We ran PET-OMat-S (machine-learned potential) on Al1 Ga5 N5 Sb1 (space group P3m1, trigonal) (remark: doubtful: the cell is unstable against strain in DFT) and found that its c44 is 24.68 GPa. We ran rVV10 on carbon (C) (space group Fd-3m, cubic) and found that its computed minimum direct energy gap is 5.621 eV. As measured, it has a smallest direct gap of 7.12 eV (diamond, natural diamond, onset of direct absorption, optical absorption).